Relaxed structures from a DFT study of B substituting for Si at the metastable form of the coincidence interface of C54 TiSi2(001) with N-terminated TiN(111)

They can include metastable forms and reference structures, such as a clean host or a free molecule. Learned potentials proposed many of the starting structures, and made any amorphous part.

A slab (BN76Si79Ti97, net moment 1.9 μB), relaxed in r2SCAN with the first 59 atoms held:
253
Lattice="11.873 4.1324 0 2.3153 12.3972 0 0 0 33.23" pbc="T T F"
Ti 6.681 12.847 12.448
Ti 1.513 0.639 12.522
Ti 5.979 2.877 12.541
Ti 7.616 5.262 12.514
Ti 4.733 5.464 12.549
Ti 12.098 7.407 12.549
Ti 9.21 7.651 12.517
Ti 6.356 7.856 12.505
Ti 3.435 8.077 12.505
Ti 7.928 10.238 12.548
Ti 5.11 10.427 12.481
Ti 3.102 3.053 12.57
Ti 10.534 5.026 12.566
Ti 1.791 5.681 12.616
Ti 10.799 10.035 12.579
Ti 2.23 10.663 12.608
Ti 12.423 12.433 12.615
Ti 9.538 12.677 12.582
Ti 11.206 15.053 12.567
N 4.486 2.087 13.59
N 1.609 2.26 13.645
N 10.602 6.675 13.614
N 7.726 6.929 13.596
N 1.984 7.333 13.628
N 6.113 4.529 13.705
N 6.452 9.472 13.668
N 5.291 12.108 13.702
N 9.004 4.4 13.827
N 9.258 9.31 13.815
N 3.703 9.65 13.781
N 10.833 11.763 13.75
N 7.948 11.984 13.769
N 2.391 12.278 13.806
N 9.711 14.342 13.759
N 12.093 9.033 13.856
N 12.606 14.183 13.867
N 3.217 4.712 14.22
N 4.814 7.095 14.188
Si 4.128 8.533 15.147
Ti 4.155 11.219 15.131
Si 6.618 12.36 15.052
Ti 9.077 11.016 15.167
Si 8.97 5.514 15.3
Ti 6.744 7.011 15.324
Ti 11.276 15.274 15.314
Si 1.839 1.852 15.378
Ti 4.311 2.91 15.352
Si 6.627 4.293 15.409
Si 4.253 5.746 15.351
Ti 11.431 7.12 15.373
Si 9.136 8.355 15.383
Si 6.536 9.832 15.397
Si 11.361 12.067 15.446
Si 13.204 13.62 15.448
Si 9.004 14.188 15.393
Si 11.645 4.557 15.455
Ti 1.834 7.019 15.526
Si 11.561 9.672 15.485
Si 1.997 4.238 15.583
N 4.492 2.131 6.512
N 1.606 2.35 6.519
N 8.991 4.295 6.523
N 6.107 4.516 6.523
N 3.222 4.738 6.53
N 10.604 6.694 6.522
N 7.722 6.906 6.512
N 4.834 7.121 6.518
N 1.954 7.342 6.543
N 12.217 9.093 6.538
N 9.342 9.304 6.518
N 6.456 9.517 6.503
N 3.566 9.732 6.517
N 10.96 11.694 6.539
N 8.079 11.915 6.509
N 5.188 12.133 6.5
N 2.306 12.348 6.519
N 12.568 14.083 6.536
N 9.697 14.304 6.526
Ti 2.987 1.401 7.331
Ti 11.981 5.747 7.349
Ti 9.1 5.964 7.343
Ti 6.218 6.186 7.342
Ti 7.836 8.576 7.332
Ti 4.951 8.792 7.333
Ti 9.45 10.969 7.347
Ti 6.569 11.188 7.317
Ti 3.688 11.401 7.332
Ti 8.185 13.583 7.337
Ti 7.483 3.575 7.351
Ti 4.6 3.794 7.351
Ti 1.721 4.011 7.361
Ti 3.334 6.402 7.363
Ti 10.717 8.356 7.354
Ti 2.071 9.008 7.37
Ti 12.329 10.751 7.383
Ti 11.067 13.358 7.368
Ti 12.682 15.75 7.355
N 1.493 0.676 8.874
N 5.998 2.849 8.875
N 3.106 3.077 8.881
N 10.494 5.024 8.886
N 7.62 5.236 8.879
N 4.72 5.457 8.894
N 1.838 5.677 8.906
N 12.101 7.426 8.885
N 9.222 7.636 8.881
N 6.335 7.842 8.867
N 3.452 8.063 8.886
N 10.834 10.031 8.91
N 7.962 10.245 8.867
N 5.069 10.464 8.858
N 2.19 10.673 8.89
N 12.447 12.419 8.912
N 9.579 12.639 8.891
N 6.693 12.862 8.865
N 11.199 15.027 8.9
Ti 4.495 2.157 10.019
Ti 1.605 2.348 10.043
Ti 9 4.295 10.035
Ti 10.61 6.686 10.038
Ti 7.711 6.892 10.024
Ti 4.83 7.116 10.024
Ti 9.339 9.3 10.03
Ti 6.451 9.513 10.016
Ti 3.571 9.724 10.035
Ti 8.079 11.911 10.008
Ti 5.183 12.124 9.986
Ti 9.697 14.315 10.036
Ti 6.108 4.52 10.07
Ti 3.228 4.74 10.069
Ti 1.955 7.325 10.095
Ti 12.222 9.088 10.064
Ti 10.96 11.697 10.091
Ti 2.311 12.333 10.059
Ti 12.584 14.076 10.068
N 6.578 11.177 11.228
N 2.993 1.411 11.26
N 7.504 3.575 11.299
N 4.599 3.806 11.309
N 1.728 4.014 11.32
N 12.001 5.738 11.29
N 9.12 5.966 11.294
N 6.207 6.177 11.291
N 3.331 6.391 11.327
N 10.718 8.375 11.299
N 7.827 8.576 11.267
N 4.96 8.772 11.255
N 2.069 9.005 11.328
N 9.433 10.983 11.322
N 3.706 11.385 11.295
N 11.064 13.375 11.332
N 8.193 13.594 11.264
N 12.706 15.744 11.328
N 12.322 10.753 11.353
Ti 3.026 9.069 17.393
Ti 7.82 9.082 17.439
Si 7.787 11.822 17.41
Ti 5.479 13.248 17.399
Ti 10.167 13.201 17.424
Si 7.795 3.55 17.532
Ti 5.464 4.997 17.481
Ti 10.215 4.961 17.467
Si 7.913 6.383 17.547
Si 5.423 7.726 17.49
Si 10.206 10.434 17.526
Si 5.459 10.588 17.489
Si 3.013 11.794 17.482
Si 12.576 14.686 17.513
Si 5.504 2.25 17.571
Si 0.786 2.256 17.625
Si 3.119 3.589 17.599
Si 3.15 6.332 17.561
Si 10.186 7.654 17.577
Ti 12.629 9.085 17.649
Si 12.51 11.752 17.685
Si 5.424 3.578 19.648
Si 10.176 3.587 19.635
Si 5.508 6.377 19.636
Si 3.027 7.721 19.63
Si 7.815 7.721 19.638
Ti 5.435 9.116 19.613
Si 3.127 10.48 19.607
Si 7.816 10.503 19.601
Si 10.158 11.822 19.611
Ti 7.801 13.216 19.637
Ti 12.568 13.249 19.65
Si 10.22 14.597 19.615
Ti 0.739 0.793 19.684
Si 3.136 2.196 19.662
Si 0.701 3.539 19.729
Ti 3.096 4.977 19.708
Ti 7.836 4.96 19.655
Si 10.243 6.337 19.68
Ti 10.216 9.069 19.669
Si 5.405 11.84 19.655
Si 12.614 10.486 19.754
Ti 6.699 2.917 21.742
Si 9.074 4.296 21.745
Si 6.563 8.316 21.691
Si 9.031 9.862 21.654
Ti 13.757 15.302 21.725
Si 4.299 1.529 21.8
Ti 1.925 2.904 21.839
Si 4.305 4.28 21.835
Si 6.622 5.633 21.793
Si 11.412 5.632 21.817
Ti 4.236 7.014 21.755
Ti 9.018 7.077 21.828
Si 1.891 8.422 21.812
Si 11.412 8.411 21.839
Si 4.244 9.802 21.806
Ti 11.342 11.148 21.822
Si 9.034 12.564 21.762
Si 11.346 13.858 21.773
Si 1.868 5.645 21.875
Ti 6.642 11.104 21.86
Si 4.288 12.562 21.864
B 7.807 9.103 23.117
Si 4.254 8.38 23.802
Si 8.907 13.928 23.812
Si 13.617 13.998 23.845
Si 11.339 4.206 23.88
Si 9.027 5.619 23.889
Si 4.444 5.675 23.873
Si 11.295 9.643 23.948
Ti 8.986 11.087 23.862
Ti 11.37 15.29 23.87
Si 2.015 1.598 23.955
Ti 4.289 2.943 24.022
Si 6.701 4.145 23.998
Si 1.673 4.397 23.954
Ti 11.412 6.944 23.955
Ti 1.893 7.074 24.017
Ti 6.654 7.072 23.958
Ti 4.212 11.159 24.01
Si 11.459 12.466 23.974
Si 6.644 12.618 23.95
Si 9.161 8.168 24.354
Si 6.599 10.176 24.471
Si 3.013 5.249 25.711
Si 2.952 9.034 25.689
Si 9.894 12.579 25.736
Si 0.756 0.777 25.756
Si 5.405 8.644 25.844
Si 8.189 6.502 25.95
Ti 10.109 4.881 25.993
Ti 5.69 5.16 26.006
Ti 12.175 13.902 25.96
Si 7.645 11.78 26.084
Ti 5.609 13.37 26.08
Ti 6.022 2.125 26.19
Si 7.971 3.66 26.205
Si 3.918 3.331 26.699

A slab (N76Si80Ti97, net moment 1 μB), relaxed in r2SCAN with the first 59 atoms held:
253
Lattice="11.873 4.1324 0 2.3153 12.3972 0 0 0 33.23" pbc="T T F"
Ti 6.681 12.847 12.448
Ti 1.513 0.639 12.522
Ti 5.979 2.877 12.541
Ti 7.616 5.262 12.514
Ti 4.733 5.464 12.549
Ti 12.098 7.407 12.549
Ti 9.21 7.651 12.517
Ti 6.356 7.856 12.505
Ti 3.435 8.077 12.505
Ti 7.928 10.238 12.548
Ti 5.11 10.427 12.481
Ti 3.102 3.053 12.57
Ti 10.534 5.026 12.566
Ti 1.791 5.681 12.616
Ti 10.799 10.035 12.579
Ti 2.23 10.663 12.608
Ti 12.423 12.433 12.615
Ti 9.538 12.677 12.582
Ti 11.206 15.053 12.567
N 4.486 2.087 13.59
N 1.609 2.26 13.645
N 10.602 6.675 13.614
N 7.726 6.929 13.596
N 1.984 7.333 13.628
N 6.113 4.529 13.705
N 6.452 9.472 13.668
N 5.291 12.108 13.702
N 9.004 4.4 13.827
N 9.258 9.31 13.815
N 3.703 9.65 13.781
N 10.833 11.763 13.75
N 7.948 11.984 13.769
N 2.391 12.278 13.806
N 9.711 14.342 13.759
N 12.093 9.033 13.856
N 12.606 14.183 13.867
N 3.217 4.712 14.22
N 4.814 7.095 14.188
Si 4.128 8.533 15.147
Ti 4.155 11.219 15.131
Si 6.618 12.36 15.052
Ti 9.077 11.016 15.167
Si 8.97 5.514 15.3
Ti 6.744 7.011 15.324
Ti 11.276 15.274 15.314
Si 1.839 1.852 15.378
Ti 4.311 2.91 15.352
Si 6.627 4.293 15.409
Si 4.253 5.746 15.351
Ti 11.431 7.12 15.373
Si 9.136 8.355 15.383
Si 6.536 9.832 15.397
Si 11.361 12.067 15.446
Si 13.204 13.62 15.448
Si 9.004 14.188 15.393
Si 11.645 4.557 15.455
Ti 1.834 7.019 15.526
Si 11.561 9.672 15.485
Si 1.997 4.238 15.583
N 4.492 2.131 6.512
N 1.606 2.35 6.519
N 8.991 4.295 6.523
N 6.107 4.515 6.523
N 3.222 4.738 6.53
N 10.604 6.694 6.522
N 7.722 6.906 6.512
N 4.834 7.121 6.518
N 1.954 7.342 6.542
N 12.217 9.093 6.538
N 9.342 9.304 6.518
N 6.456 9.517 6.503
N 3.566 9.732 6.517
N 10.96 11.694 6.539
N 8.079 11.915 6.509
N 5.188 12.133 6.5
N 2.306 12.348 6.519
N 12.568 14.083 6.536
N 9.697 14.304 6.526
Ti 2.987 1.401 7.331
Ti 11.981 5.747 7.349
Ti 9.1 5.964 7.343
Ti 6.218 6.186 7.342
Ti 7.836 8.576 7.332
Ti 4.951 8.792 7.333
Ti 9.45 10.969 7.347
Ti 6.569 11.188 7.317
Ti 3.688 11.401 7.332
Ti 8.185 13.583 7.337
Ti 7.484 3.575 7.351
Ti 4.6 3.794 7.351
Ti 1.721 4.011 7.361
Ti 3.334 6.402 7.363
Ti 10.717 8.356 7.354
Ti 2.071 9.008 7.37
Ti 12.329 10.751 7.383
Ti 11.067 13.358 7.368
Ti 12.682 15.75 7.355
N 1.493 0.676 8.874
N 5.998 2.849 8.875
N 3.106 3.077 8.881
N 10.494 5.024 8.886
N 7.62 5.236 8.879
N 4.72 5.457 8.894
N 1.838 5.677 8.906
N 12.101 7.426 8.885
N 9.222 7.636 8.881
N 6.335 7.842 8.867
N 3.453 8.062 8.886
N 10.834 10.031 8.91
N 7.962 10.245 8.867
N 5.07 10.464 8.857
N 2.19 10.673 8.89
N 12.447 12.419 8.912
N 9.58 12.639 8.891
N 6.693 12.862 8.865
N 11.199 15.027 8.9
Ti 4.495 2.157 10.019
Ti 1.605 2.348 10.043
Ti 9 4.295 10.035
Ti 10.61 6.686 10.038
Ti 7.711 6.892 10.024
Ti 4.83 7.115 10.023
Ti 9.339 9.3 10.03
Ti 6.451 9.512 10.016
Ti 3.571 9.724 10.036
Ti 8.079 11.912 10.007
Ti 5.183 12.124 9.985
Ti 9.697 14.315 10.037
Ti 6.108 4.52 10.07
Ti 3.227 4.74 10.069
Ti 1.955 7.325 10.095
Ti 12.222 9.088 10.064
Ti 10.96 11.697 10.091
Ti 2.311 12.333 10.059
Ti 12.584 14.076 10.069
N 6.578 11.177 11.228
N 2.993 1.411 11.259
N 7.504 3.575 11.299
N 4.599 3.806 11.309
N 1.728 4.014 11.32
N 12.001 5.738 11.29
N 9.12 5.966 11.294
N 6.207 6.177 11.291
N 3.331 6.391 11.327
N 10.718 8.375 11.299
N 7.827 8.577 11.267
N 4.96 8.772 11.255
N 2.068 9.005 11.328
N 9.433 10.984 11.322
N 3.706 11.385 11.294
N 11.064 13.375 11.332
N 8.193 13.595 11.264
N 12.706 15.745 11.328
N 12.322 10.753 11.353
Ti 3.026 9.066 17.391
Ti 7.82 9.078 17.448
Si 7.788 11.808 17.41
Ti 5.478 13.249 17.389
Ti 10.168 13.194 17.422
Si 7.795 3.545 17.528
Ti 5.464 5.001 17.479
Ti 10.216 4.964 17.47
Si 5.422 7.731 17.491
Si 10.209 10.427 17.535
Si 5.461 10.582 17.485
Si 3.017 11.791 17.477
Si 12.572 14.677 17.509
Si 0.782 2.266 17.623
Si 5.503 2.252 17.564
Si 3.122 3.597 17.592
Si 3.151 6.337 17.563
Si 7.914 6.392 17.556
Si 10.184 7.662 17.592
Ti 12.629 9.089 17.653
Si 12.51 11.752 17.689
Si 3.105 2.2 19.636
Si 5.425 3.582 19.635
Si 10.198 3.579 19.623
Ti 7.836 4.949 19.646
Si 5.514 6.388 19.636
Si 3.036 7.724 19.634
Ti 5.452 9.119 19.621
Si 3.135 10.477 19.605
Si 7.85 10.498 19.606
Si 10.164 11.813 19.625
Si 5.4 11.853 19.632
Ti 7.808 13.21 19.618
Si 10.226 14.586 19.607
Ti 0.732 0.795 19.668
Si 0.685 3.543 19.734
Ti 3.089 4.976 19.707
Si 10.237 6.335 19.697
Si 7.826 7.709 19.669
Ti 10.206 9.075 19.704
Ti 12.574 13.251 19.654
Si 12.604 10.491 19.764
Si 4.311 1.597 21.717
Ti 6.7 2.913 21.721
Si 9.107 4.258 21.719
Si 6.568 8.322 21.745
Ti 13.777 15.302 21.721
Ti 1.921 2.915 21.837
Si 4.301 4.286 21.831
Si 6.598 5.607 21.773
Si 11.41 5.609 21.813
Ti 4.245 7.014 21.763
Si 1.906 8.436 21.814
Si 4.272 9.826 21.804
Si 9.034 9.859 21.776
Ti 6.635 11.132 21.764
Si 4.29 12.567 21.85
Si 9.05 12.583 21.76
Si 11.342 13.862 21.78
Si 1.866 5.664 21.872
Ti 9.024 7.047 21.865
Si 11.405 8.414 21.858
Ti 11.357 11.162 21.852
Si 7.707 9.167 23.632
Si 6.612 12.673 23.724
Si 8.837 5.424 23.838
Si 4.308 8.426 23.784
Si 8.923 13.946 23.817
Si 2.013 1.569 23.94
Si 11.354 4.18 23.922
Si 1.609 4.446 23.941
Si 4.377 5.656 23.875
Si 13.678 14.011 23.851
Ti 11.357 15.271 23.899
Ti 4.285 2.925 23.996
Si 6.694 4.125 24.025
Ti 6.615 6.939 23.971
Ti 11.451 6.897 23.956
Ti 1.938 7.098 24.021
Si 11.136 9.567 23.979
Ti 4.244 11.185 24.029
Ti 8.992 11.246 24.005
Si 11.534 12.533 23.969
Si 9.196 7.563 24.758
Si 6.615 10.813 25.255
Si 2.966 5.154 25.707
Si 3.001 9.009 25.724
Si 0.818 0.729 25.782
Si 5.47 8.788 25.767
Si 10.076 12.761 25.781
Ti 10.183 5.224 25.931
Ti 5.566 5.113 26.037
Ti 5.732 13.241 25.995
Ti 12.325 14.002 25.987
Ti 6.187 2.305 26.201
Si 7.866 6.23 26.244
Si 8.159 3.787 26.353
Si 3.889 3.195 26.647
Si 7.998 12.08 26.636
